Calculated properties

Calculations on rock-salt sodium bromide with GGA-PBEsol yield a theoretical smallest direct gap of 3.937 eV. As measured, it has a band gap of 7.5 eV (NaCl structure, approximate value).
Calculations on NbWGeSi3 (space group #38) with PW91 yield a density of states within about 0.2 eV of the Fermi level of 0.265 states/eV per atom.
Calculations on zinc-blende gallium mononitride (space group #216) (+2.4% biaxial strain in the (001) plane) with DFT-LDA yield a mean electronic relative permittivity of 6.055. Experimentally, unstrained GaN (zinc blende, F-43m) has an electronic permittivity of 5.35 (single crystal, 300 K).
With PBE+D3(BJ), we obtain for CdZnTe2 (space group R3m) a volume of 31.2 Å³/atom.
With GGA-PBEsol, we obtain for a free-standing 2D crystal of ZrSe3 (zirconium triselenide) (-0.8% biaxial strain in its plane) an ionization potential of 5.11 eV.
With GGA-PBEsol, we obtain for Ga7AlP3As5 (space group Pm) (+2% biaxial strain in the (001) plane) a hole mass (harmonic mean over directions) of 0.129 m_e, an energy relative to the unstrained cell of 8.614 meV/atom and a mean in-plane stress, positive in tension of 3.192 GPa.
Calculations on Sn2CSi (space group #156) (+2.4% uniaxial strain along [0001], other dimensions held) with r²SCAN yield a density of states within about 0.2 eV of the Fermi level of 0.158 states/eV per atom and a mean Fermi velocity of 3.653 10⁵ m/s.
With GGA-PBE, we obtain for YAu2P2 (space group #139) a volume of 18.9 Å³/atom.
With MACE-MPA-0 (machine-learned potential), we obtain for Al2B3As5 (space group #160) (remark: without LO-TO splitting) a highest zone-center phonon of 472 cm-1.
Calculations on CdZn3S4 (space group P3m1) with r²SCAN yield an electron effective mass of 0.19 m_e.
With PET-MAD-S 1.6 (machine-learned potential), we obtain for B5N3P2 (space group #160) a lowest optical phonon at the zone centre (negative if imaginary) of 182.5 cm⁻¹.
With GGA-PBEsol, we obtain for ordered Hf0.4Zr0.2Ti0.4N (space group #44) (+1% biaxial strain in the (001) plane) a volume of 10.8 Å³/atom.
With GGA-PBE, we obtain for SrLa3Co4P4 (space group #99) a formation energy of -0.93 eV/atom.
Calculations on A15 V3Sb with GGA-PBEsol (remark: doubtful) yield a density of states within about 0.2 eV of the Fermi level of 0.608 states/eV per atom.
With GGA-PBEsol, we obtain for RhCo3 (space group #221) a density of states within about 0.2 eV of the Fermi level of 1.338 states/eV per atom, a mean Fermi velocity of 2.800 10⁵ m/s, a spin polarisation near the Fermi level of -52.65 % and a largest spin moment on one atom of 1.814 μB.
Calculations on ordered Ta0.25Nb0.75N (space group #5) (+1.5% shear strain between [100] and [001]) with GGA-PBEsol yield a mean distance to the nearest neighbour of 2.202 Å, a shortest distance from Ta to its first shell of neighbours of 2.200 Å and a longest distance from Ta to its first shell of neighbours of 2.241 Å.